When an indium dopant on a silicon site in 3C-silicon carbide (charge -1) is calculated with HSE06 (partly with r2SCAN force constants) + T-matrix (remark: not checked against measurements; the defect's scattering is probably a little low; a weak resonance can come from the cell's size; from a small supercell, whose images affect the defect strongly), the resonant frequency of phonon–defect scattering is 4.4 THz.